W(110) (clean surface), Cl atom (bonded to 3 W of the surface; one of 2 alike) of the adsorbed product of the step WCl4* → WCl3* + Cl* (earlier: WCl5 dissociates at its bond to Cl), surface coverage 0.88 nm⁻² / r2SCAN+rVV10 (remark: the product may have lower forms) / shortest bond length Cl-W (to the surface): 2.47 Å / longest bond length Cl-W (to the surface): 2.59 Å / height above the adsorbate-free surface's top heavy atom: 1.9 Å